Computed values

tantala (Ta₂O₅) [Pmmn], +1.6% (100) biaxial strain by r2SCAN (remark: doubtful: two programs disagree under PBEsol) → shortest O nearest-neighbour distance 1.838 Å
cadmium metastannate (CdSnO₃) [P2₁/m] by r2SCAN → shortest O nearest-neighbour distance 2.004 Å, d_max from O to its first coordination shell 2.270 Å
BiAlO₃ [C2/m] by HSE06 → shortest O nearest-neighbour distance 1.863 Å, d_max from O to its first coordination shell 2.071 Å
antimony(III) oxide (Sb₂O₃) [P2₁/c] by rVV10 → shortest O nearest-neighbour distance 2.047 Å, d_max from O to its first coordination shell 2.505 Å
LaSrO₄ [Cm] by r2SCAN (remark: doubtful: two programs disagree under PBEsol) → shortest O nearest-neighbour distance 1.368 Å
Ca₂O₂Cl₃ [C2/m], -3% axial strain along [100] at fixed cross-section by r2SCAN (remark: doubtful: two programs disagree under PBEsol) → shortest O nearest-neighbour distance 1.343 Å, d_max from O to its first coordination shell 1.343 Å